{"compound": "the aqueous cleavage of the Sc-O bond of ScF2(H2O)-OSc(OH)2(H2O) (a cluster model of Sc2O3) by HF2⁻", "system": "3 further explicit waters, etchant at 1 mol/L, a path on which the metal first binds the new group", "method": "ωB97M-V/SMD//B3LYP-D4", "remark": "this method missed its lab check; includes the metal's uptake of water; the metal may hold too few waters; forms with a further bridge, which can be much lower, were left out", "electronic energy of the pre-reaction complex with respect to the separated reactants [kJ mol⁻¹]": -181.9, "electronic energy change from the separated reactants to the first transition state (forming the Sc-F bond) [kJ mol⁻¹]": -163.4, "electronic energy of intermediate I1 (bond retained, non-aqua ligand newly attached to the metal) measured from the separated-reactant limit [kJ mol⁻¹]": -218.4, "electronic energy of the second transition state (formation of the Sc–F bond) with respect to the isolated reactants [kJ mol⁻¹]": -186.8, "E_el(INT2) − E_el(separated reactants) with the bond intact and a new non-H2O ligand on the metal [kJ mol⁻¹]": -242.9, "third transition-state electronic energy for 2 hydrogen transfers, referenced to infinitely separated reactants [kJ mol⁻¹]": -193.3}
{"compound": "the aqueous cleavage of the Si-O bond of Si(OSiH3)2(SiH3)-OSiH3 (a cluster model of silicon's native oxide) by HF with H3O⁺", "system": "3 further explicit waters, etchant at 1 mol/L, its parts already together, associative path", "method": "ωB97M-V/SMD//B3LYP-D4", "remark": "this method missed its lab check", "electronic energy of the pre-reaction complex with respect to the separated reactants [kJ mol⁻¹]": -35.3}
{"compound": "HF-induced cleavage of the Si-C bond of Si(OH)3-C6H5 in water (cluster model of an as-deposited or plasma-treated low-k film)", "system": "with 3 extra water molecules treated explicitly, 1 mol L⁻¹ etchant, direct pathway involving no adduct", "method": "ωB97M-V/SMD//B3LYP-D4", "remark": "this method missed its lab check", "electronic energy of the pre-reaction complex with respect to the separated reactants [kJ mol⁻¹]": -36.3, "ΔE_elec(TS1), H transfer, referenced to separated reactants [kJ mol⁻¹]": 77.3, "bond-intact intermediate electronic energy relative to separated reactants [kJ mol⁻¹]": 50.2, "electronic energy of the second transition state relative to the separated reactants (Si-F forms and Si-C breaks) [kJ/mol]": 60.6, "electronic energy of the product complex relative to the isolated reactants [kJ mol⁻¹]": -158.8}
{"compound": "AlCl2(H2O)–NHAl(OH)2(H2O) + H2O (aqueous Al–N cleavage, AlN cluster model)", "system": "+3 explicit H2O, pure H2O, hydrolysis", "method": "ωB97M-V/SMD//B3LYP-D4", "remark": "this method missed its lab check; includes the metal's uptake of water; the metal may hold too few waters; forms with a further bridge, which can be much lower, were left out", "electronic energy of the pre-reaction complex with respect to the separated reactants [kJ mol⁻¹]": -92.2, "electronic energy of the transition state relative to the separated reactants (Al-N breaks and H transfer) [kJ/mol]": -21.3, "electronic energy of the product complex relative to the isolated reactants [kJ mol⁻¹]": -131.3}
{"compound": "aqueous oxidation of the Si-B bond of SiH2(OH)-BH3⁻ (a cluster model of boron-doped silicon) by H2O2 with HCl", "system": "3 extra explicit H2O, preassociated etchant at 1 mol/L, concerted oxidation", "method": "ωB97M-V/SMD//B3LYP-D4", "remark": "this method missed its lab check", "electronic energy of the pre-reaction complex with respect to the separated reactants [kJ mol⁻¹]": -50.8, "electronic energy of the transition state relative to the separated reactants (Si-O forms, B-O forms, Si-B breaks, O-O breaks and H transfer) [kJ/mol]": 58.7, "electronic energy of the product complex relative to the isolated reactants [kJ mol⁻¹]": -566.9}
{"compound": "aqueous-phase scission of the silicon–germanium bond in Si(GeH3)(OH)2-GeH3 (a molecular model for SiGe) by HF", "system": "no further explicit waters, etchant at 1 mol/L, direct path with no adduct", "method": "ωB97M-V/SMD//B3LYP-D4", "remark": "this method missed its lab check", "electronic energy of the pre-reaction complex with respect to the separated reactants [kJ mol⁻¹]": -29.9, "ΔE(TS) from separated reactants, Si–F formation, Si–Ge cleavage, H transfer [kJ mol⁻¹]": 126.3, "electronic energy of the product complex relative to the isolated reactants [kJ mol⁻¹]": -152.2}
{"compound": "the aqueous cleavage of the Si-Si bond of SiH3-SiH3 (a cluster model of silicon) by NH2O⁻", "system": "3 further explicit waters, etchant at 1 mol/L, associative path", "method": "ωB97M-V/SMD//B3LYP-D4", "remark": "this method missed its lab check", "electronic energy of the pre-reaction complex with respect to the separated reactants [kJ mol⁻¹]": -32.2, "electronic energy of intermediate 1 (adduct) referenced to the infinitely separated reactants [kJ mol⁻¹]": -47.5, "INT2 electronic energy relative to infinitely separated reactants (bond broken, new substituent on the central atom) [kJ mol⁻¹]": -14.9, "electronic energy of the third transition state (hydrogen transfer) with respect to the separated reactants [kJ mol⁻¹]": -2.3, "electronic energy of the product complex relative to the isolated reactants [kJ mol⁻¹]": -133.6}
{"compound": "ScF2(H2O)–NHSc(OH)2(H2O) + H2O (aqueous Sc–N cleavage, ScN cluster model)", "system": "+3 explicit H2O, pure H2O, hydrolysis", "method": "ωB97M-V/SMD//B3LYP-D4", "remark": "this method missed its lab check; includes the metal's uptake of water; the metal may hold too few waters; forms with a further bridge, which can be much lower, were left out", "electronic energy of the pre-reaction complex with respect to the separated reactants [kJ mol⁻¹]": -147.4, "electronic energy of the transition state relative to the separated reactants (Sc-N breaks and H transfer) [kJ/mol]": -94.5, "electronic energy of the product complex relative to the isolated reactants [kJ mol⁻¹]": -198.8}
{"compound": "aqueous oxidation of the Si-Si bond of SiH(OH)-SiH2 in the ring SiH(OH)(SiH2)3 (a cluster model of amorphous silicon) by H2O2", "system": "with 3 extra water molecules treated explicitly, 1 mol L⁻¹ etchant, oxidation via a multistep mechanism", "method": "ωB97M-V/SMD//B3LYP-D4", "remark": "this method missed its lab check", "electronic energy of the pre-reaction complex with respect to the separated reactants [kJ mol⁻¹]": -33.7, "electronic energy change from the isolated reactants to the first TS (silicon–oxygen bond formation and hydrogen transfer) [kJ mol⁻¹]": 8.7, "relative electronic energy of the adduct intermediate (separated reactants set to zero) [kJ mol⁻¹]": 6.0, "electronic energy of the second transition state relative to the separated reactants (Si-O forms, Si-Si breaks, O-O breaks and 4 H transfers) [kJ/mol]": 25.8, "electronic energy of the product complex relative to the isolated reactants [kJ mol⁻¹]": -600.9}
{"compound": "SiH(CH3)2-OSiH3 cluster (model of a silylated oxide or low-k film) undergoing Si-O bond scission by water with H3PO4 assistance in aqueous solution", "system": "3 additional explicit water molecules, 1 M etchant, associative mechanism", "method": "ωB97M-V/SMD//B3LYP-D4", "remark": "this method missed its lab check", "electronic energy of the pre-reaction complex with respect to the separated reactants [kJ mol⁻¹]": -35.1, "electronic energy of TS1 (Si–O bond formation and 2 H transfers) relative to the separated reactants [kJ mol⁻¹]": 37.0, "relative electronic energy of the adduct intermediate (separated reactants set to zero) [kJ mol⁻¹]": 29.8, "electronic energy of TS2 (Si-O bond cleavage and H transfer) relative to the separated reactants [kJ mol⁻¹]": 37.1, "electronic energy of the product complex relative to the isolated reactants [kJ mol⁻¹]": -23.6}
{"compound": "reaction of F⁻ with the SiGe oxide cluster model Ge(OH)3-OSiH3 that breaks the Ge–O bond in aqueous solution", "system": "6 additional explicit water molecules, 1 M etchant, associative mechanism", "method": "ωB97M-V/SMD//B3LYP-D4", "remark": "this method missed its lab check", "electronic energy of the pre-reaction complex with respect to the separated reactants [kJ mol⁻¹]": -68.1, "electronic energy change from the separated reactants to the first transition state (forming the Ge-F bond) [kJ mol⁻¹]": -45.3, "relative electronic energy of the adduct intermediate (separated reactants set to zero) [kJ mol⁻¹]": -79.3, "E_el(TS2, Ge–O cleavage) − E_el(separated reactants) [kJ mol⁻¹]": -24.4, "electronic energy of the product complex relative to the isolated reactants [kJ mol⁻¹]": -58.2}
{"compound": "Si-C scission of SiF3-C2H5 by F⁻ in water, modelling a low-k film before or after plasma exposure", "system": "3 additional explicit water molecules, 1 M etchant, associative mechanism", "method": "ωB97M-V/SMD//B3LYP-D4", "remark": "this method missed its lab check", "electronic energy of the pre-reaction complex with respect to the separated reactants [kJ mol⁻¹]": -20.8, "electronic energy of the first transition state relative to the separated reactants (Si-F forms and Si-O forms) [kJ/mol]": 22.6, "relative electronic energy of the adduct intermediate (separated reactants set to zero) [kJ mol⁻¹]": -56.7, "electronic energy of TS2 (Si-C bond cleavage and H transfer) relative to the separated reactants [kJ mol⁻¹]": 53.9, "electronic energy of the product complex relative to the isolated reactants [kJ mol⁻¹]": -177.3}
{"compound": "combined attack of H3PO4 and H3O⁺ on a Si(CH3)(OH)2-NHSiH3 cluster representing SiCN with Si–N bond rupture in aqueous medium", "system": "extra explicit H2O: 3, etchant: 1 mol/L, preassociated, mechanism: associative", "method": "ωB97M-V/SMD//B3LYP-D4", "remark": "this method missed its lab check", "electronic energy of the pre-reaction complex with respect to the separated reactants [kJ mol⁻¹]": -76.5, "electronic energy change from the separated reactants to the first transition state (forming the Si-O bond) [kJ mol⁻¹]": -47.3, "relative electronic energy of the adduct intermediate (separated reactants set to zero) [kJ mol⁻¹]": -82.2, "E_el(TS2, Si–N cleavage) − E_el(separated reactants) [kJ mol⁻¹]": -72.4, "electronic energy of the product complex relative to the isolated reactants [kJ mol⁻¹]": -128.8}
{"compound": "the aqueous cleavage of the Si-O bond of Si(OSiH3)2(OH)-OH (a cluster model of SiO2) by water (helped by H3PO4)", "system": "3 further explicit waters, etchant at 1 mol/L, associative path", "method": "ωB97M-V/SMD//B3LYP-D4", "remark": "this method missed its lab check", "electronic energy of the pre-reaction complex with respect to the separated reactants [kJ mol⁻¹]": -58.5, "electronic energy change from the separated reactants to the first transition state (forming the Si-O bond) [kJ mol⁻¹]": -12.5, "relative electronic energy of the adduct intermediate (separated reactants set to zero) [kJ mol⁻¹]": -14.1, "electronic energy change from the separated reactants to the second transition state, in which the Si–O bond is cleaved and 2 H transfers take place [kJ mol⁻¹]": 18.7, "electronic energy of the product complex relative to the isolated reactants [kJ mol⁻¹]": -45.3}
{"compound": "HF2⁻-mediated Si–O bond scission in the SiO2 model cluster Si(OH)3-OSi(OSiH3)3 in water", "system": "3 additional explicit water molecules, 1 M etchant, associative mechanism", "method": "ωB97M-V/SMD//B3LYP-D4", "remark": "this method missed its lab check", "electronic energy of the pre-reaction complex with respect to the separated reactants [kJ mol⁻¹]": -62.1, "electronic energy change from the isolated reactants to the first TS (silicon–fluorine bond formation and hydrogen transfer) [kJ mol⁻¹]": -41.9, "electronic energy of intermediate 1 (adduct) referenced to the infinitely separated reactants [kJ mol⁻¹]": -61.0, "electronic energy of TS2 (H transfer) relative to the separated reactants [kJ mol⁻¹]": -50.0, "electronic energy of the adduct intermediate IM2 with respect to the separated reactants [kJ mol⁻¹]": -55.4, "E_elec(TS3, Si–O cleavage) − ΣE_elec(isolated reactants) [kJ mol⁻¹]": -41.5}
{"compound": "OH⁻-mediated In–As bond scission in the InAs model cluster In(OH)2(H2O)-AsH2 in water", "system": "4 extra explicit H2O, [etchant] = 1 M, hydrolysis pathway", "method": "ωB97M-V/SMD//B3LYP-D4", "remark": "this method missed its lab check; includes the metal's uptake of water; the metal may hold too few waters", "electronic energy of the pre-reaction complex with respect to the separated reactants [kJ mol⁻¹]": -117.3, "electronic energy of the first transition state relative to the separated reactants (In-As breaks) [kJ/mol]": -14.2, "electronic energy of the intermediate relative to the separated reactants (with the bond broken and no new group other than water on the metal) [kJ/mol]": -24.5, "electronic energy of TS2 (H transfer) relative to the separated reactants [kJ mol⁻¹]": 0.9, "electronic energy of the product complex relative to the isolated reactants [kJ mol⁻¹]": -60.7}